Computed values

scalar-relativistic r2SCAN run on P + Rh system (two neutral atoms in free space), Φ = V/VC, with VC the bare-nucleus Coulomb repulsion, lowest electronic state found (remark: not checked against measurements) finished: screening function φ(0.5 Å) = 0.0641, screening function φ(0.6 Å) = 0.0440, screening function φ(0.7 Å) = 0.0312, screening function φ(0.8 Å) = 0.0221, screening function φ(0.9 Å) = 0.0151, screening function φ(1 Å) = 0.0101
scalar-relativistic r2SCAN run on Be + Ga system (two neutral atoms in free space), Φ = V/VC, with VC the bare-nucleus Coulomb repulsion, lowest electronic state found (remark: not checked against measurements) finished: screening function φ(0.8 Å) = 0.0264, screening function φ(0.9 Å) = 0.0193, screening function φ(1 Å) = 0.0144, screening function φ(1.1 Å) = 0.0108, screening function φ(1.2 Å) = 0.00800, screening function φ(1.3 Å) = 0.00578
scalar-relativistic r2SCAN run on Si + Ba system (two neutral atoms in free space), Φ = V/VC, with VC the bare-nucleus Coulomb repulsion, lowest electronic state found (remark: not checked against measurements) finished: screening function φ(2 Å) = 0.000219, screening function φ(2.2 Å) = -9.93e-05, screening function φ(2.4 Å) = -0.000310
scalar-relativistic r2SCAN run on N + Mn system (two neutral atoms in free space), Φ = V/VC, with VC the bare-nucleus Coulomb repulsion, lowest electronic state found (remark: not checked against measurements) finished: screening function φ(0.9 Å) = 0.0107, screening function φ(1 Å) = 0.00610, screening function φ(1.1 Å) = 0.00303, screening function φ(1.2 Å) = 0.000977, screening function φ(1.3 Å) = -0.000306, screening function φ(1.4 Å) = -0.00109
scalar-relativistic r2SCAN run on an isolated pair of neutral Y and Au atoms, lowest electronic state found, the interaction energy over the bare nuclei's repulsion (remark: not checked against measurements) finished: screening function φ(1.4 Å) = 0.00127, screening function φ(1.5 Å) = 0.000859, screening function φ(1.6 Å) = 0.000565, screening function φ(1.8 Å) = 0.000202, screening function φ(2 Å) = -1.18e-06, screening function φ(2.2 Å) = -0.000113
scalar-relativistic r2SCAN run on an isolated pair of neutral Na and Ca atoms, lowest electronic state found, the interaction energy over the bare nuclei's repulsion (remark: not checked against measurements) finished: screening function φ(0.4 Å) = 0.131, screening function φ(0.45 Å) = 0.108, screening function φ(0.5 Å) = 0.0881, screening function φ(0.6 Å) = 0.0597, screening function φ(0.7 Å) = 0.0425, screening function φ(0.8 Å) = 0.0319
scalar-relativistic r2SCAN run on He + S system (two neutral atoms in free space), Φ = V/VC, with VC the bare-nucleus Coulomb repulsion, lowest electronic state found (remark: not checked against measurements) finished: screening function φ(0.6 Å) = 0.0831, screening function φ(0.7 Å) = 0.0544, screening function φ(0.8 Å) = 0.0353, screening function φ(0.9 Å) = 0.0230, screening function φ(1 Å) = 0.0154, screening function φ(1.1 Å) = 0.0109
scalar-relativistic r2SCAN run on Mn + Te system (two neutral atoms in free space), Φ = V/VC, with VC the bare-nucleus Coulomb repulsion, lowest electronic state found (remark: not checked against measurements) finished: screening function φ(1.3 Å) = 0.00320, screening function φ(1.4 Å) = 0.00224, screening function φ(1.5 Å) = 0.00153, screening function φ(1.6 Å) = 0.000974, screening function φ(1.8 Å) = 0.000267, screening function φ(2 Å) = -0.000106
scalar-relativistic r2SCAN run on an isolated pair of neutral He and Ta atoms, lowest electronic state found, the interaction energy over the bare nuclei's repulsion (remark: not checked against measurements) finished: screening function φ(0.1 Å) = 0.431, screening function φ(0.125 Å) = 0.368, screening function φ(0.15 Å) = 0.317, screening function φ(0.2 Å) = 0.234, screening function φ(0.25 Å) = 0.177, screening function φ(0.3 Å) = 0.138
scalar-relativistic r2SCAN run on Kr + Sn system (two neutral atoms in free space), Φ = V/VC, with VC the bare-nucleus Coulomb repulsion, lowest electronic state found (remark: not checked against measurements) finished: screening function φ(0.3 Å) = 0.123, screening function φ(0.35 Å) = 0.0982, screening function φ(0.4 Å) = 0.0790, screening function φ(0.45 Å) = 0.0626, screening function φ(0.5 Å) = 0.0506, screening function φ(0.6 Å) = 0.0347
scalar-relativistic r2SCAN run on P + Au system (two neutral atoms in free space), Φ = V/VC, with VC the bare-nucleus Coulomb repulsion, lowest electronic state found (remark: not checked against measurements) finished: screening function φ(2 Å) = -0.000295
scalar-relativistic r2SCAN run on Ni + Pt system (two neutral atoms in free space), Φ = V/VC, with VC the bare-nucleus Coulomb repulsion, lowest electronic state found (remark: not checked against measurements) finished: screening function φ(0.8 Å) = 0.0109, screening function φ(0.9 Å) = 0.00727